Compound	Space group	System	Functional	Remark	Ionization potential [eV]
La2ZnIrO6	P21/c	(010) surface, 5.7 Å film	r2SCAN+D3(BJ)	-	4.82
GaTeSiAs	P3m1, trigonal	freestanding sheet, 2 monolayers	HSE06+D3	doubtful	5.79
Cs3H2F	I4/mmm	(100) surface, 8.7 Å film	PBEsol	-	2.83
YTaN2O	Pmc2_1, orthorhombic	(1 1 0) face, thickness t = 6.3 Å	HSEsol	-	6.83
AgCd2AlSe4	I-42m, tetragonal	(1 0 0) face, thickness t = 15.0 Å	LDA	-	5.89
ordered NaCl0.8Br0.2	C2/m, monoclinic	(0 1 0) face, thickness t = 6.0 Å	PBEsol	-	5.93
Rb2NaZrOF5	I4mm, tetragonal	(1 0 0) face, thickness t = 9.2 Å	r2SCAN	-	6.54
Al2CS	I-42d, tetragonal	(1 1 0) face, thickness t = 7.1 Å	HSE06	-	5.71
Pb3SSeTe	C2/m, monoclinic	(1 0 0) face, thickness t = 13.0 Å	optB86b-vdW	-	4.57
ordered ReS0.5Se1.5	P-1, triclinic	freestanding sheet, 2 monolayers	HISS	-	6.03
silicon monoselenide	Cmc2_1, orthorhombic	freestanding sheet, 1-layer-thick film	r2SCAN+D3(BJ)	-	4.98
SrMnZrN3	-	(110) thin film, about 9 Å thick, orientation given in the ordered crystal's axes, with lead in place of the outermost strontium	PBEsol	doubtful	3.42